{"formula": "Hg₄CdZn₃Te₈", "sg": "Cm", "xc": "PET-OMAD-S (machine-learned potential)", "formation energy [eV per atom]": -0.2}
{"formula": "Mn2Co21B6", "sg": "Fm-3m", "xc": "HISS", "density of states within about 0.4 eV of the Fermi level [states/eV per atom]": 0.203, "spin polarisation near the Fermi level [%]": -12.46, "largest spin moment on one atom [μB]": 4.019}
{"formula": "Cd3Zn3Se2Te4", "sg": "P3m1", "case": "Ga substituting for Cd (site 1 of 3), 1 in 12", "xc": "r2SCAN", "substitution energy [eV]": 1.0}
{"formula": "Al₃In₂P₃Sb₂", "sg": "R3m", "case": "Mg_In defect (next to 1 P and 3 Sb), 1 out of 8", "xc": "r2SCAN", "lattice constant a [Å]": 4.139, "lattice constant c [Å]": 52.03, "mean distance from the doped site to its 4 nearest neighbours [Å]": 2.639, "change in volume per atom [%]": -0.972}
{"formula": "BaTeSe₂", "sg": "C2/c", "xc": "PBEsol", "lattice constant a [Å]": 6.976, "lattice constant b [Å]": 9.437, "lattice constant c [Å]": 7.367}
{"formula": "Sc5TiRu6", "sg": "Cmmm", "xc": "HSE06", "density of states within about 0.4 eV of the Fermi level [states/eV per atom]": 0.499}
{"formula": "CuSc₂Y", "sg": "Cmcm", "xc": "vdW-DF2", "density of states within about 0.2 eV of the Fermi level [states/eV per atom]": 1.209}
{"formula": "Al₇AgLa₂", "sg": "P4̄m2", "case": "neutral V_Al defect (site 3 of 5), cell size N_atoms = 40", "xc": "sX-LDA", "density of states within about 0.4 eV of the Fermi level [states/eV per atom]": 0.291}
{"formula": "NiRb₂Br₅(100) surface", "sg": "I4mm", "case": "7.4 Å thin film", "xc": "HISS", "calculated band gap [eV]": 1.3}
{"formula": "Nb₂HfGe", "case": "slab model of the (001) surface, approximately 8 Å thick, indexed in the unit cell of the ordered structure", "xc": "PBEsol", "density of states within about 0.2 eV of the Fermi level [states/eV per atom]": 0.929}
{"formula": "V₅Se₂S₂", "sg": "C2/m", "xc": "rMS-RPBEl", "calculated band gap [eV]": 0.0}
{"formula": "Ti2Sn3S4Se6", "sg": "Cm", "case": "sheet, 1 layer", "xc": "r2SCAN-L", "calculated band gap [eV]": 0.6}
{"formula": "W₇Nb", "sg": "P4/mmm", "case": "Cr_Nb defect, 1 out of 4", "xc": "optB88-vdW", "remark": "doubtful: it includes the strain energy of another functional's geometry", "substitution energy [eV]": 0.7}
{"formula": "FeNb₂TaZr₂", "sg": "C2/m", "xc": "WC", "remark": "doubtful: it includes the strain energy of another functional's geometry", "energy of mixing from Zr2Nb3Fe and Zr2Ta3Fe in the R-3m structure [meV/atom]": 0.166}
{"formula": "Al₅RhLa", "sg": "P4/mmm", "case": "neutral Hᵢ defect, cell size N_atoms = 28", "xc": "r2SCAN+SOC", "density of states within about 0.4 eV of the Fermi level [states/eV per atom]": 0.284}
{"formula": "Ge₂As₂Te₅", "sg": "P3̄m1", "xc": "Hartree-Fock", "calculated widest gap near the Fermi level [eV]": 3.667, "calculated gap between filled and empty levels [eV]": 3.667}
{"formula": "TiCoScSi₂", "sg": "C2/m", "case": "neutral Ti_Si defect (3-fold site), 30-atom supercell, elemental reference states", "xc": "r2SCAN", "formation energy [eV]": 2.4}
{"formula": "Al2V2O7", "sg": "C2/c", "case": "(001) surface, 4.8 Å film", "xc": "HISS", "calculated band gap [eV]": 4.4}
{"formula": "La₆Ge₂AsTe₃", "sg": "P1̄", "case": "neutral V_La defect (next to 1 As, 2 Ge and 3 Te), 36-atom supercell, elemental reference states", "xc": "r2SCAN", "formation energy [eV]": 4.6}
{"formula": "FeRuTi₆", "case": "slab model of the (100) surface, ~11 Å thick ({110} of the parent tetragonal lattice), outermost Fe replaced by Co", "xc": "AM05", "density of states within about 0.2 eV of the Fermi level [states/eV per atom]": 1.137}
{"formula": "GaInSe₃", "sg": "C2/m", "xc": "PET-OMat-S+D3(BJ) (machine-learned potential)", "lowest optical phonon at the zone centre (negative if imaginary) [cm⁻¹]": 34.79}
{"formula": "Ir2Al8Ge", "sg": "C2/m", "case": "(010) surface, 14.2 Å film", "xc": "PBEsol", "density of states within about 0.2 eV of the Fermi level [states/eV per atom]": 0.337}
{"formula": "YAsTe", "sg": "P4/nmm", "case": "neutral V_As defect, 48-atom supercell, elemental reference states", "xc": "PBEsol", "formation energy [eV]": 1.3}
{"formula": "Sn₃RuSr", "sg": "I4mm", "xc": "optB86b-vdW", "remark": "doubtful: it includes the strain energy of another functional's geometry", "formation energy [eV per atom]": -0.4}
{"formula": "K₅CsS₆", "sg": "Amm2", "xc": "PBEsol", "volume [Å³ per atom]": 31}
{"formula": "ilmenite-type SnCaO₃(112̄0) surface", "case": "8.3 Å thin film", "xc": "HSE06", "surface energy [J/m²]": 1.2}
{"formula": "MnCu₃LiSe₄", "sg": "P4̄3m", "case": "neutral Cu_Mn defect, cell size N_atoms = 36", "xc": "LDA", "density of states within about 0.4 eV of the Fermi level [states/eV per atom]": 0.558, "spin polarisation near the Fermi level [%]": 40.40, "net spin moment of the cell [μB]": 6.953, "largest spin moment on one atom [μB]": 2.715}
{"formula": "N₅S₅Cl", "sg": "C2/c", "case": "Se_Cl defect, 1 out of 4", "xc": "PET-OMat-S (machine-learned potential)", "remark": "doubtful: it includes the strain energy of another functional's geometry", "substitution energy [eV]": 2.1}
{"formula": "Ga₂Cu₃Y", "sg": "P6/mmm", "case": "Sn_Ga defect, 1 out of 12", "xc": "r2SCAN", "substitution energy [eV]": 0.8}
{"formula": "Ti₅WC₄Si₂", "sg": "P3m1", "case": "Ge_Si defect (next to 6 Ti), 1 out of 8", "xc": "PBEsol", "density of states within about 0.4 eV of the Fermi level [states/eV per atom]": 0.307}
{"formula": "Zn₂CdSTe₂(100) surface", "sg": "Imm2", "case": "12.6 Å thin film", "xc": "r2SCAN", "surface energy [J/m²]": 0.3}
{"formula": "In₃Se₄", "case": "two-dimensional crystal", "xc": "rev-vdW-DF2", "work function [eV]": 5.3}